First-principles data

Compound & Symmetry & System & Method & Remark & Energy of formation [eV] \\
\hline
TaRh6Pt5 & Cmmm & neutral Pt vacancy (site 2 of 3), 36-atom cell, from the pure elements & PBEsol & - & 2.4 \\
magnesium cadmium zinc oxide (Mg₂CdZnO₄) & P4/mmm & Va_Mg× center (site 2 of 2), 32 atoms per supercell, pure elements as reference & r²SCAN+rVV10 & doubtful: it includes the strain energy of another functional's geometry & 7.6 \\
titanium tantalum aluminum carbide (Ti₆TaAlC₄) & P6̄m2 & Oᵢ× center, 48 atoms per supercell, pure elements as reference & HSE06 & doubtful: it includes the strain energy of another functional's geometry & -5.2 \\
Pt-Pd-Ag-Ga compound PtPdAgGa & P4mm & Va_Ga× center, 32 atoms per supercell, pure elements as reference & r²SCAN+SOC & doubtful: it includes the strain energy of another functional's geometry & 1.7 \\
InGeS₃ & - & Ge_S× center (site 3 of 3) in a sheet, 30 atoms per supercell, pure elements as reference & SevenNet-0 (machine-learned potential) & - & 1.2 \\
Zr-Cu-Sn compound ZrCuSn & P31m & Cu_Zr× center, 27 atoms per supercell, pure elements as reference & HSE06 & doubtful: it includes the strain energy of another functional's geometry & 1.5 \\
tantalum niobium nitride (Ta₂NbN₃) & Amm2 & Ta_Nb× center, 30 atoms per supercell, pure elements as reference & MACE-MPA-0 (machine-learned potential) & - & -0.1 \\
titanium tin tantalum selenide (TiSn₂TaSe₈) & C2/m & Sn_Se× center (site 3 of 4), 24 atoms per supercell, pure elements as reference & HSE06+D3(BJ) & doubtful: it includes the strain energy of another functional's geometry & 1.4 \\
Pd-Cu-In compound PdCu₄In & F4̄3m & Hᵢ× center, 24 atoms per supercell, pure elements as reference & PBEsol & - & 0.2 \\
Rh-Pd compound RhPd₃ & Pm3̄m & Rh_Pd× center, Rh-rich environment, 32 atoms per supercell & r²SCAN & - & 0.2 \\
K2MoO3S & C2/m & neutral Mo interstitial, 28-atom cell, from the pure elements & HSE06 & - & 3.5 \\
Ca-Pt-Au compound Ca₂PtAu & Amm2 & Ca_Au× center, 24 atoms per supercell, pure elements as reference & GAM & doubtful: it includes the strain energy of another functional's geometry & 2.5 \\
Ni₂SeS₃ & - & Va_Ni× center (next to 6 S) in a sheet, 36 atoms per supercell, pure elements as reference & PBEsol & - & 2.6 \\
Ba-In-Al compound Ba₂In₇Al & P4̄m2 & Va_In× center (site 3 of 5), 30 atoms per supercell, pure elements as reference & MACE-MPA-0 (machine-learned potential) & - & 0.5 \\
strontium indium phosphide (Sr₈In₂P) & P1̄ & Va_Sr× center (8-fold site), 33 atoms per supercell, pure elements as reference & HSE06 & doubtful: it includes the strain energy of another functional's geometry & 1.1 \\
magnesium antimonide (Mg₇Sb) & P6̄m2 & Va_Mg× center (site 1 of 3), Mg-rich environment, 48 atoms per supercell & SevenNet-0 (machine-learned potential) & - & 0.6 \\
YSc5InN7 & Cm & neutral Li interstitial, 28-atom cell, from the pure elements & HSE06 & doubtful: it includes the strain energy of another functional's geometry & 2.7 \\
magnesium beryllium cadmium telluride (Mg₂BeCd₃Te₆) & P3m1 & Te_Be× center, 48 atoms per supercell, pure elements as reference & r²SCAN & - & 1.5 \\
La₆P₅S & C2/m & Va_La× center (site 2 of 2), 36 atoms per supercell, pure elements as reference & SG4 & doubtful: it includes the strain energy of another functional's geometry & 6.0 \\
RhAg2In & P4/mmm & neutral Rh vacancy, 32-atom cell, from the pure elements & PET-OMAD-S (machine-learned potential) & - & 0.9 \\
YIrZn4 & F-43m & neutral Y-on-Zn antisite, 24-atom cell, from the pure elements & SevenNet-l3i5 (machine-learned potential) & - & 1.4 \\
Cd₃S₂Te & P3m1 & Va_Cd× center (next to 4 S), 24 atoms per supercell, pure elements as reference & PBEsol & doubtful & 3.0 \\
yttrium titanium niobium silicide (Y₂TiNbSi₂) & P4̄m2 & Ti_Nb× center, 24 atoms per supercell, pure elements as reference & PBEsol & - & -0.1 \\
BaPt4In6 & P-6m2 & neutral In-on-Pt antisite (8-fold site), 33-atom cell, from the pure elements & PET-MAD-S 1.6 (machine-learned potential) & - & 1.1 \\